| formula | case | theory | remark | result |
|---|---|---|---|---|
| β-PbF2(111) | reaction PbBr2* → Pb vacancy + PbBr2(g) at a top Pb atom (originally bonded to 7 F), 1.35 nm² cell | HSE06-D3(BJ)//r2SCAN+rVV10 | not checked against measurements; may include a rearrangement of the surface; the vacancy's form may be peculiar to r2SCAN+rVV10 | etch product desorption energy 2.95 eV |
| non-crystalline Zr2Al2O7 | reaction Zr-O + NH3 → Zr-NH2 + H-O of one molecule with one Zr-O bond, for a single typical 2.17 Å bond, target Zr 7-fold coordinated by O, leaving O attached to 1 Al and 2 Zr at 97° and 107° to the bond | r2SCAN+rVV10 | not checked against measurements; a learned potential made the glass; other bonds change too; the search is unsure in glasses with a metal | pre-reactive complex energy relative to the separated reactants (free molecule and empty glass) 1.40 eV |